DFT results

Formula & Symmetry & Theory & Result \\
\hline
BiScSe3 & R3m & HSE06 hybrid DFT & high-frequency dielectric constant 9.94; index of refraction (n) 3.15; birefringence Δn 0.536; normal-incidence reflectance below the band gap 0.269; electronic polarisability 23.6 Å³ per formula unit \\
C11H10Cl2N4OZn & Fdd2 & r²SCAN and r²SCAN+rVV10 & high-frequency dielectric constant 2.74; ionic dielectric constant 1.15; index of refraction (n) 1.66; birefringence Δn 0.065; normal-incidence reflectance below the band gap 0.061; electronic polarisability 30.3 Å³ per formula unit \\